AFQMC gives Li2KF3 [Immm] an atomization energy per atom of 4.254 eV per atom.
AFQMC gives InCdPS [R3m] an atomization energy per atom of 3.133 eV per atom.
AFQMC predicts that AlAgGeO4 [I-4] has an atomization energy per atom of 5.081 eV per atom.
AFQMC predicts that TlCaSCl [R3m] has an atomization energy per atom of 3.928 eV per atom.
AFQMC predicts that ZnHOF [Pmn21] has an atomization energy per atom of 3.682 eV per atom.
AFQMC predicts that rubidium chloride [P6_3/mmc] has an atomization energy per atom of 3.296 eV per atom. When RbCl (Fm-3m) is measured, the cohesive energy is 152.9 kcal/mol (298 K).
AFQMC predicts that zinc blende gallium phosphide has an atomization energy per atom of 3.766 eV per atom. Experiment gives GaP (F-43m) a cohesive energy of 697 kJ/mol, or 3.61 eV per atom (heats of formation).
AFQMC predicts that CuNaS [P6_3/mmc] has an atomization energy per atom of 3.356 eV per atom.
AFQMC predicts that zinc blende aluminum antimonide has an atomization energy per atom of 3.486 eV per atom. Experiment gives it a cohesive energy of 160 kcal/mol.
AFQMC predicts that CaNaAs [F-43m] has an atomization energy per atom of 2.939 eV per atom.
AFQMC gives BeCdSeTe [Pmm2] an atomization energy per atom of 3.007 eV per atom.
AFQMC gives Al2SSe2 [Imm2] an atomization energy per atom of 4.208 eV per atom.